PBEsol run on monoclinic In4Ga4As7Sb (Pm), Mg_{In} center (site 4 of 4), 1 out of 8 finished: energy of substitution = -0.14 eV
HSE06 run on L12 TaRh3, Fe_{Ta} center, 1 out of 8 finished: energy of substitution = 2.15 eV
MS0 run on La2Pd3AuAs4 (C222), Zr substituting for La, 1 in 6 (remark: doubtful: it includes the strain energy of another functional's geometry) finished: energy of substitution = 2.74 eV
MACE-MPA-0 (machine-learned potential) run on PdZn7 (Fm-3m), Co substituting for Pd, 1 in 4 finished: energy of substitution = 1.15 eV
HSE06 run on orthorhombic ordered Hf0.5Ti0.5O2 (Pnc2), Pd_{Ti} center, 1 out of 4 finished: energy of substitution = 9.29 eV
HSE06 run on monoclinic Li4Ca3Si2N6 (C2/m), P_{N} center (4-fold site), 1 out of 12 (remark: doubtful: it includes the strain energy of another functional's geometry) finished: energy of substitution = 1.67 eV
r2SCAN run on tetragonal ordered In0.2Ga0.8Sb (I-4), Si_{Ga} center, 1 out of 12 (remark: doubtful) finished: energy of substitution = 1.53 eV
r2SCAN run on CuAl2-type FeGe2, Mo_{Ge} center, 1 out of 16 finished: energy of substitution = 0.62 eV
HSE06 run on orthorhombic Cs2PdS2 (Immm), Cl_{S} center, 1 out of 14 finished: energy of substitution = -0.14 eV
PET-OMat-S (machine-learned potential) run on trigonal Ag5In3 (P3m1), Ni_{Ag} center (site 3 of 5), 1 out of 20 finished: energy of substitution = 1.00 eV
TM run on Mg2ScNbO6 (R3), Sn substituting for Nb, 1 in 4 (remark: doubtful: it includes the strain energy of another functional's geometry) finished: energy of substitution = 5.58 eV
HSE06 run on ZnMoO4, Cd_{Zn} center in a sheet, 1 out of 6 (remark: doubtful: it includes the strain energy of another functional's geometry) finished: energy of substitution = 0.75 eV
PET-MAD-S 1.6 (machine-learned potential) run on HfZrS2Se2, F_{S} center (next to 2 Hf and 1 Zr) in a sheet, 1 out of 12 finished: energy of substitution = -2.46 eV
HSE06 run on monoclinic Sr3Ga2As4 (C2/c), Y_{Sr} center (6-fold site), 1 out of 12 (remark: doubtful: it includes the strain energy of another functional's geometry) finished: energy of substitution = 0.46 eV
WC run on monoclinic FePSe (P2_1/c), Pb_{P} center, 1 out of 12 (remark: doubtful: it includes the strain energy of another functional's geometry) finished: energy of substitution = 2.62 eV
HSE06 run on orthorhombic Cu3SbS4 (Pmn2_1), Al_{Cu} center (site 2 of 2), 1 out of 12 (remark: doubtful: it includes the strain energy of another functional's geometry) finished: energy of substitution = -1.07 eV